rhombohedral CsPbCl<sub>3</sub> [R3m], -1% biaxial strain in the (0001) plane
functional: DFT (PBEsol)
energy relative to the unstrained cell: -0.278 meV/atom
mean in-plane stress, positive in tension: -0.127 GPa

monoclinic ZrTiV<sub>2</sub>N<sub>4</sub> [P2/m], +2.4% biaxial strain in the (001) plane
functional: MACE-MPA-0 (machine-learned potential)
energy relative to the unstrained cell: 11.46 meV/atom
mean in-plane stress, positive in tension: 7.717 GPa

orthorhombic InBi [Immm], -1% uniaxial strain along [100]
functional: MACE-MPA-0 (machine-learned potential)
energy relative to the unstrained cell: 0.472 meV/atom
uniaxial stress, positive in tension: -0.504 GPa

monoclinic AlNbO<sub>4</sub>, +1.2% uniaxial strain along [100]
functional: MACE-MPA-0 (machine-learned potential)
energy relative to the unstrained cell: 0.983 meV/atom
uniaxial stress, positive in tension: 2.097 GPa

monoclinic WMo<sub>3</sub> [P2/m], +2.4% uniaxial strain along [001], other dimensions held
functional: DFT (PBEsol)
remark: doubtful
energy relative to the unstrained cell: 12.32 meV/atom

cubic TiFe [Pm-3m], +3.6% biaxial strain in the (001) plane
functional: PET-OMat-S (machine-learned potential)
energy relative to the unstrained cell: 38.33 meV/atom
mean in-plane stress, positive in tension: 12.69 GPa

rhombohedral Zn<sub>5</sub>S<sub>3</sub>Se<sub>2</sub> [R3m], +1% uniaxial strain along [1-100]
functional: PET-MAD-S 1.6 (machine-learned potential)
energy relative to the unstrained cell: 0.558 meV/atom
uniaxial stress, positive in tension: 0.872 GPa

monoclinic ZrSn<sub>3</sub>S<sub>8</sub> [C2/m], +1% uniaxial strain along [010], other dimensions held
functional: MACE-MPA-0+D3(BJ) (machine-learned potential)
energy relative to the unstrained cell: 1.042 meV/atom
uniaxial stress, positive in tension: 1.453 GPa